DFT results

| Compound | Symmetry | System | Theory | Result | observed |
|---|---|---|---|---|---|
| IrPtGe2Si2 | R-3m | +1.2% biaxial strain in the (0001) plane | r2SCAN | volume 16.7 Å³/atom | - |
| Mn2Co4AlSi | R-3m, #166 | - | r2SCAN | crystal density 7.500 g/cm3; mean nearest-neighbor separation 2.403 Å; a 3.973 Å; cell parameter along the c axis 19.46 Å; mean distance d_avg of the 8 nearest atoms from the Si site 2.410 Å | - |
| SnS2 | Fd-3m, #227 | - | r2SCAN | a 10.43 Å; crystal density 4.281 g/cm3; mean nearest-neighbor separation 2.577 Å | SnS2 (P-3m1): density 4.6 g/cm³ |
| TiAlBr6 | R-3, #148 | - | PBEsol | single-crystal elastic constant C13 22.62 GPa; single-crystal elastic constant C33 77.74 GPa; single-crystal elastic constant C44 31.50 GPa; largest local spin magnetic moment μ_spin 0.836 μ_B; polycrystalline Poisson's ratio ν (Hill average) 0.195; longitudinal sound velocity v_l (polycrystalline) 3.795 km/s | - |
| Cd3HgZn3S7 | R3m | - | LDA | calculated band gap 0.76 eV | - |
| CdHg2ZnS4 | Ama2 | - | PBEsol | relative energy E_rel (reference: I-42m ordering) 14.71 meV/atom | - |
| LaPt | P63/mmc, #194 | - | r²SCAN+rVV10 | volume 26.2 Å³/atom | - |
| Nb2BiS6 | C2/m, #12 | - | PBEsol | Debye temperature Θ_D from the average sound velocity 283.6 K | - |